Compound & Space group & Case & measured & Method & Remark & Result \\
\hline
In2ZrCl6 & R-3, #148 & lattice fixed to that of In2ZrBr6 & - & HSE06+BSE & - & binding energy of the lowest Q = 0 exciton 0.986 eV; E_X (lowest bright state) 2.851 eV; real part of the complex refractive index at 589 nm with excitonic effects 2.256 \\
LiCa2AgCl6 & R3, #146 & at a pressure of 0.5 GPa & - & HSE06+BSE & - & binding energy of the lowest Q = 0 exciton 1.379 eV; E_X (lowest bright state) 4.566 eV; 589 nm reflectivity 9.118 %; n(589 nm) 1.865 \\
NaGaCl3Br & Cm, #8 & - & - & G0W0+BSE & - & binding energy of the lowest Q = 0 exciton 1.670 eV; E_X (lowest bright state) 5.834 eV; real part of the complex refractive index at 589 nm with excitonic effects 1.671 \\
carbon dioxide (CO2) & P42/mnm, #136 & at a pressure of 1 GPa & CO2 (solid, Pa-3) at ambient pressure: refractive index = 1.41 (at 589 nm) & G0W0+BSE & - & binding energy of the lowest Q = 0 exciton 4.679 eV; real part of the complex refractive index at 589 nm with excitonic effects 1.464 \\
CsHgN3O6 & R3 & -4.5% biaxial strain in the (0001) plane, other dimensions held & - & HSE06+BSE & - & binding energy of the lowest Q = 0 exciton 1.966 eV \\
tetragonal strontium zirconium trioxide & I4/mcm, #140 & - & - & HSE06+BSE & - & binding energy of the lowest Q = 0 exciton 0.557 eV; real part of the complex refractive index at 589 nm with excitonic effects 2.182 \\
carbon bisulfide (CS2) & P42/mnm, #136 & at a pressure of 2 GPa & - & HSE06+BSE & - & binding energy of the lowest Q = 0 exciton 1.330 eV; E_X (lowest bright state) 2.135 eV \\
xenon (Xe) & P63/mmc, #194 & under biaxial strain of -3.6% in the (0001) plane, other dimensions fixed & unstrained Xe (solid, Fm-3m): exciton binding energy = 1 eV (single crystal, n=1 Frenkel exciton), refractive index = 1.443 (at 546.1 nm, solid at the triple point) & HSE06+BSE & - & binding energy of the lowest Q = 0 exciton 1.350 eV; E_X (lowest bright state) 6.009 eV; real part of the complex refractive index at 589 nm with excitonic effects 1.611 \\
GdGaO3 & Pm-3m & - & - & HSE06+BSE & doubtful & binding energy of the lowest Q = 0 exciton 0.672 eV; E_X (lowest bright state) 3.592 eV; onset of the high-absorption region (α ≥ 10/μm) 3.550 eV; 589 nm reflectivity 13.91 %; n(589 nm) 2.190 \\
CH6F6N3Sb & R-3m & - & - & HSE06+BSE & - & binding energy of the lowest Q = 0 exciton 1.327 eV; real part of the complex refractive index at 589 nm with excitonic effects 1.568 \\
β-cristobalite SiO2 & I-42d & +2.25% shear strain between [100] and [001] & unstrained SiO2 (amorphous): refractive index = 1.458 (fibre core); unstrained SiO2 (α-quartz, P3121): exciton binding energy = 0.6 eV (single crystal, approximate, absorption edge minus first exciton peak) & HSE06+BSE & - & binding energy of the lowest Q = 0 exciton 1.327 eV; real part of the complex refractive index at 589 nm with excitonic effects 1.521 \\
ilmenite-type ZnTiO3 & R-3 & -1% uniaxial strain along [0001] & - & HSE06+BSE & - & binding energy of the lowest Q = 0 exciton 0.418 eV; E_X (lowest bright state) 4.468 eV; real part of the complex refractive index at 589 nm with excitonic effects 2.399 \\
AlB2N3 & P63mc, #186 & - & - & HSE06+BSE & - & binding energy of the lowest Q = 0 exciton 0.501 eV; E_X (lowest bright state) 6.064 eV; onset of the high-absorption region (α ≥ 10/μm) 5.892 eV; 589 nm reflectivity 13.70 %; n(589 nm) 2.175 \\
CaZrP2O8 & C2/m, #12 & - & - & HSE06+BSE & - & binding energy of the lowest Q = 0 exciton 1.055 eV; E_X (lowest bright state) 4.772 eV; real part of the complex refractive index at 589 nm with excitonic effects 1.798 \\
AlGaNb2O8 & Cm & +1% uniaxial strain along [001] & - & G0W0+BSE & - & binding energy of the lowest Q = 0 exciton 1.052 eV; E_X (lowest bright state) 4.972 eV; real part of the complex refractive index at 589 nm with excitonic effects 2.068 \\
cesium tetrafluoroantimonate (CsSbF4) & C2, #5 & - & - & HSE06+BSE & - & binding energy of the lowest Q = 0 exciton 1.690 eV; E_X (lowest bright state) 3.988 eV; real part of the complex refractive index at 589 nm with excitonic effects 1.723 \\
XeC2O4F2 & C2/m, #12 & at a pressure of 1.5 GPa & - & HSE06+BSE & - & binding energy of the lowest Q = 0 exciton 3.655 eV \\
Tl2RbAsF6 & Fm-3m, #225 & - & - & G0W0+BSE & - & binding energy of the lowest Q = 0 exciton 1.121 eV; E_X (lowest bright state) 3.417 eV; onset of the high-absorption region (α ≥ 10/μm) 3.290 eV; 589 nm reflectivity 8.671 %; n(589 nm) 1.835 \\
double perovskite Cs2NaYbCl6 & - & - & - & HSE06+BSE & - & binding energy of the lowest Q = 0 exciton 1.629 eV; E_X (lowest bright state) 5.607 eV; real part of the complex refractive index at 589 nm with excitonic effects 1.817 \\
CdZrSi2O7 & C2, #5 & uniaxial strain ∥ [100]: -3% & - & G0W0+BSE & - & binding energy of the lowest Q = 0 exciton 0.604 eV; E_X (lowest bright state) 5.959 eV; real part of the complex refractive index at 589 nm with excitonic effects 1.837 \\
C3H5AuClN & P21/m, #11 & at a pressure of 8 GPa & - & HSE06+BSE & - & binding energy of the lowest Q = 0 exciton 1.105 eV; E_X (lowest bright state) 2.840 eV; real part of the complex refractive index at 589 nm with excitonic effects 2.237 \\
aluminium monosulfide (AlS) & Cmcm, #63 & lattice fixed to that of GaS & - & HSE06+BSE & - & binding energy of the lowest Q = 0 exciton 0.374 eV; real part of the complex refractive index at 589 nm with excitonic effects 2.776 \\
C6H8O4 & P1, #1 & +3.6% (010) biaxial strain & - & HSE06+BSE & - & binding energy of the lowest Q = 0 exciton 2.705 eV; E_X (lowest bright state) 4.169 eV \\
WInO4 & P-3m1, #164 & - & - & HSE06+BSE & - & binding energy of the lowest Q = 0 exciton 1.424 eV; real part of the complex refractive index at 589 nm with excitonic effects 1.971 \\